DFT results

| compound | system | functional | result |
|---|---|---|---|
| Al,Y-codoped polar orthorhombic (Pca2_1) Hf0.5Zr0.5O2 with Al on 3.12% and Y on 3.12% of the cation sites and compensating vacancies on 1.56% of the O sites | at zero stress, single quasirandom Hf15Zr15AlYO63 supercell without domain walls, tensor axes: 1 long axis, 3 along P (P = 0 in fluorite) | r2SCAN+rVV10 | frozen-ion piezoelectric constant e33 0.58 C/m²; piezoelectric tensor component e33, internal-displacement contribution -2.07 C/m²; C33 at fixed internal atomic coordinates 436 GPa |
| gaseous NbBr3 | - | PBE0-D3(BJ) | shortest Nb-Br bond in the coordination sphere of the central atom 2.407 Å; longest center-to-ligand Nb-Br distance 2.427 Å; IAO net atomic charge on the central niobium atom 0.92 e; central-atom Nb charge from Bader charge analysis 1.59 e |